DFT results

PBEsol on HSE06 geometries gives Mg replacing B (Mg_B) in zincblende BN (charge +1, spin 1, about C3v symmetry, nucleus: N with 3 B at 1.51 to 1.53 Å and 1 Mg at 1.85 Å, with the most spin, mean of 3 alike) (remark: probably depends on the cell's size) an isotropic ¹⁴N hyperfine coupling a of 2.48 MHz, an axial ¹⁴N hyperfine coupling b (A∥ = a + 2b) of 5.04 MHz, a quadrupole coupling eQVzz/h of ¹⁴N of -1.53 MHz and a net spin on the atom (in its Voronoi cell) of 0.190 electrons.
r²SCAN on HSE06 geometries predicts that a pair made of Sn replacing Ga and a Ga monovacancy (Sn_Ga–V_Ga) in α-GaN (charge 0, spin 1, about Cs symmetry, nucleus: N with 3 Ga at 1.87 to 1.88 Å, 3.51 Å from the atom with the most spin) (remark: in a test radical the isotropic part was over 25% off the all-electron value) has an isotropic ¹⁴N hyperfine coupling a of 5.86 MHz and an axial ¹⁴N hyperfine coupling b (A∥ = a + 2b) of 2.23 MHz.
DFT-HSE06 gives C on N's site next to P on Si's site in Si2N2O (space group Cmc21) (charge +1, spin 1/2, about C1 symmetry, nucleus: N with 3 Si at 1.71 to 1.74 Å, 2.84 Å from the atom with the most spin) an isotropic ¹⁴N hyperfine coupling a of 5.57 MHz, an axial ¹⁴N hyperfine coupling b (A∥ = a + 2b) of 1.68 MHz, a quadrupole coupling eQVzz/h of ¹⁴N of -2.16 MHz, a field-gradient asymmetry η of 0.07, a net spin on the atom (in its Voronoi cell) of 0.030 electrons and a net s spin on the atom (in its PAW sphere) of 0.002 electrons.
DFT-HSE06 gives a pair made of B replacing Al and Ga replacing Al (B_Al–Ga_Al) in wurtzite AlN (space group No. 186) (charge +1, spin 1/2, about C1 symmetry, nucleus: N with 4 Al at 1.87 to 1.90 Å, 2.9 Å from the atom with the most spin, the lower in isotropic coupling's size of 2 such) an isotropic ¹⁴N hyperfine coupling a of 3.63 MHz, an axial ¹⁴N hyperfine coupling b (A∥ = a + 2b) of 2.23 MHz, a quadrupole coupling eQVzz/h of ¹⁴N of 0.10 MHz, a field-gradient asymmetry η of 0.61, a net spin on the atom (in its Voronoi cell) of 0.038 electrons and a net s spin on the atom (in its PAW sphere) of 0.002 electrons.
PBEsol on HSE06 geometries gives vanadium replacing Si in beta-Si3N4 (charge -1, spin 1, about Cs symmetry, nucleus: N with 2 Si at 1.69 Å and 1 V at 1.94 Å, 1.94 Å from the atom with the most spin) an isotropic ¹⁴N hyperfine coupling a of -4.79 MHz, an axial ¹⁴N hyperfine coupling b (A∥ = a + 2b) of 0.08 MHz and a net spin on the atom (in its Voronoi cell) of 0.035 electrons.
PBEsol on HSE06 geometries predicts that N on O's site next to interstitial Na in alpha-quartz SiO2 (space group P3221) (charge -1, spin 1/2, about C1 symmetry, nucleus: N with 2 Si at 1.62 to 1.63 Å and 1 Na at 2.28 Å, part of the defect, 4.49 Å from the atom with the most spin) (remark: this charge is never the stable one) has an isotropic ¹⁴N hyperfine coupling a of 1.58 MHz, an axial ¹⁴N hyperfine coupling b (A∥ = a + 2b) of 0.21 MHz, a quadrupole coupling eQVzz/h of ¹⁴N of 1.18 MHz and a net spin on the atom (in its Voronoi cell) of 0.004 electrons.
DD-PBE0 on HSE06 geometries gives a pair made of Mg replacing Hf and N replacing O (Mg_Hf–N_O) in baddeleyite-type HfO2 (charge 0, spin 1/2, on the O site with 3 Hf at a mean 2.08 Å, about C1 symmetry, nucleus: N with 1 O at 1.37 Å, 2 Hf at 2.21 to 2.24 Å and 1 Mg at 2.37 Å, part of the defect and with the most spin) an isotropic ¹⁴N hyperfine coupling a of 28.9 MHz, an axial ¹⁴N hyperfine coupling b (A∥ = a + 2b) of 36.5 MHz, a quadrupole coupling eQVzz/h of ¹⁴N of -6.66 MHz and a net spin on the atom (in its Voronoi cell) of 0.703 electrons.
DD-PBE0 on HSE06 geometries gives a pair made of N replacing P and a P monovacancy (N_P–V_P) in ZB InP (charge 0, spin 1/2, about C1 symmetry, nucleus: N with 4 In at 2.22 to 2.25 Å, part of the defect, 2.25 Å from the atom with the most spin) (remark: this charge is never the stable one) an isotropic ¹⁴N hyperfine coupling a of 47.8 MHz, an axial ¹⁴N hyperfine coupling b (A∥ = a + 2b) of 3.28 MHz, a quadrupole coupling eQVzz/h of ¹⁴N of -0.44 MHz and a net spin on the atom (in its Voronoi cell) of 0.091 electrons.